Task: estimate the DFT-PBEsol result for a neutral rhenium-on-zirconium antisite defect in a sheet of Re1 S4 Zr1 (36-atom simulation cell, with respect to the elemental phases).
Answer: formation energy E$_f$ 1.47 eV

Q: What does DFT-PBEsol give for a neutral aluminum-on-zinc antisite defect in Al1 Ba1 Zn2 in No. 166 (32-atom simulation cell, with respect to the elemental phases)?
A: The formation energy E$_f$ is 0.12 eV.

Q: What does DFT-r2SCAN give for a neutral vacancy on the gallium sublattice (site 2 of 7) in As2 Ga7 P4 Sb1 in No. 8 (42-atom simulation cell, with respect to the elemental phases)?
A: The formation energy E$_f$ is 4.01 eV.

Task: estimate the MACE-MPA-0 (machine-learned potential) result for a neutral nickel-on-aluminum antisite defect in Al1 Co1 Fe1 Ni1 in No. 216 (32-atom simulation cell, with respect to the elemental phases).
Answer: formation energy E$_f$ 1.42 eV

Q: What does PET-OMat-S (machine-learned potential) give for a neutral indium self-interstitial in Ag1 Au7 In6 Sn2 in No. 25 (32-atom simulation cell, with respect to the elemental phases)?
A: The formation energy E$_f$ is 1.31 eV.

Task: estimate the DFT-PBEsol result for a neutral Rh-on-Sc antisite in ScRh2NiB in P4/mmm (30-atom cell, from the pure elements).
Answer: formation energy E$_f$ 5.20 eV

Task: estimate the PET-OMat-S (machine-learned potential) result for a neutral Co vacancy in Nb2CoPt in P4/mmm (32-atom cell, from the pure elements).
Answer: formation energy E$_f$ 1.76 eV

Q: What does DFT (LDA) give for a neutral F interstitial in Cs2MgCdP2 in P-4m2 (24-atom cell, from the pure elements) (remark: doubtful: it includes the strain energy of another functional's geometry)?
A: The formation energy E$_f$ is -3.86 eV.

Q: What does DFT (LDA) give for a neutral vacancy on the sulfur sublattice (site 3 of 4) in Nb2 S8 Ta1 W1 in No. 44 (24-atom simulation cell, with respect to the elemental phases) (remark: doubtful: it includes the strain energy of another functional's geometry)?
A: The formation energy E$_f$ is 2.85 eV.

Q: What does PET-OMat-S (machine-learned potential) give for a neutral vacancy on the indium sublattice in Fe2 Hf3 In1 in No. 123 (24-atom simulation cell, with respect to the elemental phases)?
A: The formation energy E$_f$ is 2.11 eV.

Q: What does MACE-MPA-0 (machine-learned potential) give for a neutral vacancy on the germanium sublattice (4-fold site) in Ge3 Ni1 Pt4 Sr2 in No. 115 (30-atom simulation cell, with respect to the elemental phases)?
A: The formation energy E$_f$ is 1.58 eV.

Task: estimate the DFT-r2SCAN result for a neutral vacancy on the lanthanum sublattice in CsCl-type LaTl in No. 221 (lanthanum-rich, 32 atoms/cell).
Answer: formation energy E$_f$ 1.64 eV

Q: What does SCAN+rVV10 give for a neutral vacancy on the titanium sublattice in Al1 O1 Ti2 in No. 194 (32-atom simulation cell, with respect to the elemental phases) (remark: doubtful: it includes the strain energy of another functional's geometry)?
A: The formation energy E$_f$ is 2.15 eV.

Q: What does DFT-HSE06 give for a neutral Zn vacancy (site 1 of 3) in CaZn11 in I41/amd (24-atom cell, Ca-rich) (remark: doubtful: it includes the strain energy of another functional's geometry)?
A: The formation energy E$_f$ is 0.58 eV.

Task: estimate the DFT-r2SCAN result for a neutral vacancy on the antimony sublattice (4-fold site) in Ni4 Sb3 Sn1 Sr2 in No. 115 (30-atom simulation cell, with respect to the elemental phases).
Answer: formation energy E$_f$ 2.13 eV

Q: What does DFT-HSE06 give for a neutral magnesium-on-sodium antisite defect in ordered K$_{0.5}$Na$_{0.5}$MgBi in No. 99 (24-atom simulation cell, with respect to the elemental phases) (remark: doubtful: it includes the strain energy of another functional's geometry)?
A: The formation energy E$_f$ is 1.41 eV.

Q: What does DFT-PBEsol give for a neutral vacancy on the copper sublattice in Ba3 Cu2 Pt7 in No. 166 (36-atom simulation cell, with respect to the elemental phases)?
A: The formation energy E$_f$ is 0.86 eV.

Task: estimate the DFT-HSE06 result for a neutral hafnium-on-tin antisite defect in ordered Hf$_{0.5}$Zr$_{0.5}$SnS$_4$ in No. 12 (24-atom simulation cell, with respect to the elemental phases) (remark: doubtful: it includes the strain energy of another functional's geometry).
Answer: formation energy E$_f$ -4.15 eV

Task: estimate the DFT-r2SCAN result for a neutral Sb interstitial in Zr10CrSb4As in C2 (32-atom cell, from the pure elements).
Answer: formation energy E$_f$ 2.19 eV

Task: estimate the DFT-PBEsol result for a neutral vacancy on the zinc sublattice in N2 Ti3 Zn1 in No. 194 (48-atom simulation cell, with respect to the elemental phases).
Answer: formation energy E$_f$ 2.50 eV

Task: estimate the rVV10 result for a neutral vacancy on the fluorine sublattice (site 1 of 2) in F2 Nb1 S2 in No. 2 (30-atom simulation cell, with respect to the elemental phases).
Answer: formation energy E$_f$ 4.94 eV

Task: estimate the DFT-r2SCAN result for a neutral vacancy on the magnesium sublattice (next to 6 Ag and 8 Mg) in Ag3 Mg4 in No. 148 (silver-rich, 28 atoms/cell) (remark: doubtful).
Answer: formation energy E$_f$ 0.00 eV

Task: estimate the MACE-MPA-0 (machine-learned potential) result for a neutral vacancy on the oxygen sublattice (site 4 of 5) in ordered Y$_3$Ta$_{0.5}$Nb$_{0.5}$O$_7$ in No. 12 (44-atom simulation cell, with respect to the elemental phases).
Answer: formation energy E$_f$ 6.54 eV

Task: estimate the DFT-r2SCAN result for a neutral gallium self-interstitial in Al4 Ca2 Ga3 Zn1 in No. 115 (30-atom simulation cell, with respect to the elemental phases).
Answer: formation energy E$_f$ 2.29 eV

Task: estimate the DFT-PBEsol result for a neutral vacancy on the scandium sublattice in Co1 Sc2 Si2 in No. 127 (30-atom simulation cell, with respect to the elemental phases).
Answer: formation energy E$_f$ 3.46 eV

Q: What does SevenNet-0 (machine-learned potential) give for a neutral H interstitial in LiLa2SbO6 in P21/c (40-atom cell, from the pure elements)?
A: The formation energy E$_f$ is 0.94 eV.

Q: What does DFT-r2SCAN give for a neutral vacancy on the tantalum sublattice in C3 Nb1 Ta1 W2 in No. 160 (28-atom simulation cell, with respect to the elemental phases)?
A: The formation energy E$_f$ is 2.58 eV.

Task: estimate the PET-OMat-S (machine-learned potential) result for a neutral S vacancy (site 7 of 10) in TaMo4S10 in Cm (30-atom cell, from the pure elements) (remark: doubtful: it includes the strain energy of another functional's geometry).
Answer: formation energy E$_f$ 2.88 eV

Q: What does DFT-HSE06 give for a neutral O interstitial in CaIrCoSi2 in I-4m2 (25-atom cell, from the pure elements) (remark: doubtful: it includes the strain energy of another functional's geometry)?
A: The formation energy E$_f$ is -1.46 eV.

Q: What does PET-OMat-S (machine-learned potential) give for a neutral cadmium self-interstitial in Cd1 Cl6 K4 in No. 167 (44-atom simulation cell, with respect to the elemental phases)?
A: The formation energy E$_f$ is 1.84 eV.

Task: estimate the AM05 result for a neutral vacancy on the sodium sublattice (6-fold site) in Bi1 Cs1 Na2 in No. 164 (32-atom simulation cell, with respect to the elemental phases) (remark: doubtful: it includes the strain energy of another functional's geometry).
Answer: formation energy E$_f$ 1.22 eV

Task: estimate the DFT-HSE06 result for a neutral P interstitial in In2AlP3 in Pm (24-atom cell, from the pure elements) (remark: doubtful: it includes the strain energy of another functional's geometry).
Answer: formation energy E$_f$ 3.14 eV